Q: What does rev-vdW-DF2//r²SCAN+rVV10 give for the reaction Cu(acac)2 → Cu(acac)* + acac* (dissociative adsorption) on bare Al(111) (1.10 nm² cell) (remark: r2SCAN+rVV10 missed its lab check on barriers; a barrierless path may exist; a higher saddle may lie on the way; crowded by its periodic images; the saddle covers only a later part of the step; the saddle covers only part of the step)?
A: The reverse barrier is 0.52 eV.

Q: What does rev-vdW-DF2 give for the reaction (CH3)2NNH2* → N(CH3)2* + NH2* on Ru(0001) precovered with 3.1 Me-amd per nm² (1.59 nm² cell, Me-amd: N,N'-dimethylacetamidinate) (remark: this method missed its lab check on clean surfaces' barriers; the barrier may be too high, as the path starts above the reactants' lowest state; the clean surface's cell may differ in width)?
A: The ΔEa,app (covered − clean), with gas-phase reference states is 2.12 eV.

Task: estimate the r2SCAN result for (Zn, Zr)-codoped w-GaN with Zn on 8.33% and Zr on 8.33% of cation sites ((0001) growth plane, +2% biaxial strain, disorder represented by a single quasi-random Ga40Zn4Zr4N48 supercell) (remark: not checked against measurements).
Answer: a lattice parameter 3.295 Å and c-axis lattice constant 5.140 Å

Task: estimate the DD-PBE0 on HSE06 geometries result for Mg on Ga's site next to Mg on Ga's site in zinc-blende GaP in F-43m (charge -1, spin 1/2, about C2v symmetry, nucleus: P with 4 Ga at 2.35 to 2.37 Å, 3.76 Å from the atom with the most spin, mean of 4 alike) (remark: probably depends on the cell's size; the isotropic part lacks core polarization).
Answer: isotropic hfcc a(³¹P) 4.36 MHz and dipolar ³¹P hyperfine coupling T (A∥ = A_iso + 2T) 10.1 MHz

Q: What does B3LYP-D4/C-PCM give for the second transition structure in the reaction where the OH⁻ anion cleaves the Si–N bond of Si(NH2)2F–NHSiH3 (a molecular model of silicon nitride) in water (6 further explicit waters, etchant at 1 mol/L, associative path; at this point: H transfer)?
A: The Si–N(leaving group) distance is 1.921 Å and the magnitude of the imaginary vibrational frequency is 1011 cm^-1.

Task: estimate the ωB97M-V/C-PCM//B3LYP-D4 result for the aqueous-phase reaction of OH⁻ and N(CH3)4⁺ with the silicon cluster model SiHF2-SiH3 that breaks the Si–Si bond (associative mechanism, 3 additional explicit waters, preformed etchant complex at 1 mol/L) (remark: this method missed its lab check; no saddle was found, so a constrained structure stands in for it).
Answer: ΔG_TS1 relative to the sum of the isolated reactants (Si–O bond making, T = 25 °C) 27.2 kJ/mol

Q: What does PBEsol ΔSCF on r²SCAN+rVV10 geometries give for a C atom (in CO; bonded to O, and to 3 Rh of the surface) of reacted Cr(CO)6 (split into C4CrO4 (on Rh) and 2 × CO (on Rh)) on adsorbate-free Rh(111) (coverage 1.01 × 10¹⁴ cm⁻²) (remark: not checked against measurements; other products may be lower)?
A: The C 1s CLS with the bare substrate's work function added, vs. gaseous Cr(CO)6 (C site bonded to O and Cr) is -2.88 eV.

Task: estimate the r2SCAN result for cleavage through a sheet of Al on Co sites in the (111) plane of CoSi2 in Fm-3m (fluorite-type structure, 2.05 Al per nm² or 1 per 4 primitive cells of the plane, neutral cell, cut between atomic planes 1.53 Å apart, with Si outermost on both sides) (remark: not checked against measurements).
Answer: change in relaxed work of separation per Al atom (bulk-to-surface segregation energy, negative if embrittling) -1.22 eV, relative change in relaxed work of separation with respect to the pure crystal -11.9 % and relaxed work of separation W_sep (both surfaces combined) 2.96 J m⁻²

Q: What does HSE06 give for a tantalum atom occupying a hafnium lattice site adjacent to a lanthanum atom occupying a hafnium lattice site in monoclinic HfO2 in P21/c, No. 14 (charge +1, spin 1/2, about C1 symmetry, nucleus: Hf with 7 O at 2.02 to 2.49 Å, 2.04 Å from the atom with the most spin)?
A: The N↑ − N↓ in the atom's Voronoi cell is -0.014 electrons, the net s-electron spin within the atom's projector augmented-wave sphere is -0.001 electrons, the Np↑ − Np↓ in the atom's PAW sphere is -0.001 electrons and the atomic d spin population ρd (PAW sphere) is -0.013 electrons.

Q: What does r²SCAN+rVV10 give for the reaction Si-O + H2 → Si-H + H-O of one molecule with one Si-O bond in SiO2 glass of ordinary density modelled by the bond-switching method (single typical site: bond length 1.6 Å, Si under attack with 4 O neighbors, departing O with 2 Si neighbors and a bond angle of 147°) (remark: this method missed its lab check on reaction energies; the glass is a bond-switching model)?
A: The reaction energy ΔE referenced to the isolated molecule and the bare glass, negative if favorable is 1.50 eV.

Q: What does rev-vdW-DF2 give for the reaction HfCp2* → Hf(cyclo[CCHCHCHCH])(Cp)* + H* on Hf/N-terminated HfN(100)?
A: The C-H bond length in the transition state (breaking bond) is 1.60 Å, the magnitude of the TS imaginary frequency with the slab atoms held fixed is 851 cm^-1, the Q_ads^TS (Bader, net) is -0.88 e and the zero-point energy correction to the forward activation energy is -0.20 eV.

Task: estimate the r2SCAN result for Au on Ta's site in amorphous TaB2 (mean over sites) (remark: not checked against measurements; a learned potential made the glass; some hops end in hardly any well; some hops differ from the host atom's; only 2 sites gave a value; sites were chosen for an easy hop of the host's atom).
Answer: vacancy-hop activation energy relative to Ta self-diffusion (migration barrier difference minus binding energy) -2.30 eV

Q: What does r²SCAN+rVV10 give for CO/Re(0001), clean surface (molecular adsorbate, areal density 0.95 nm⁻²)?
A: The shortest bond length between an C atom of the adsorbate and an Re atom of the surface is 2.16 Å and the largest change in C–O bond distance upon adsorption is 0.064 Å.

Q: What does r²SCAN + T-matrix and Boltzmann transport give for a chromium atom occupying a magnesium lattice site in B1 MgO (defect conc. 1E20/cm³, zero charge, 4 unpaired e⁻) (remark: this method missed its lab check; leaves out scattering by the defect's spin or reorientation; may not be converged in the phonon mesh)?
A: The κ_lat at 300 K with boundary scattering (L = 20 nm) is 17.3 W/m·K, the κ_lat at 300 K with boundary scattering (L = 100 nm) is 26.4 W/m·K and the κ_lat at 300 K with boundary scattering (L = 1000 nm) is 33.6 W/m·K.

Task: estimate the RPBE-D3//r²SCAN+rVV10 result for atomic N adsorbed on GaAs(100)-(2×2), ending in As-S pairs (coverage 0.78 per nm²) (remark: not checked against measurements).
Answer: adsorption energy, negative when adsorption is favourable -3.87 eV and Ead referenced to 0.5 N2 1.19 eV

Task: estimate the PBEsol result for interstitial B at the coincidence interface of C54 TiSi2(001) with N-terminated wurtzite AlN(000-1) (1 solute per 0.79 nm², 4:9 surface-cell coincidence, twist 0.1°, AlN strain 2.5% and 1.9%, axes set so that a < b < c) (remark: the same calculation in r2SCAN missed its lab check; an idealized interface, with no sites tried inside the AlN; the fracture surfaces are metastable; the conductor would break within itself first; includes a transfer of charge that parted faces wouldn't have).
Answer: effect of solute on work of separation, per solute atom, Rice-Wang (positive = cohesion-enhancing, negative = embrittling), AlN-side fracture surface carrying the solute -2.58 eV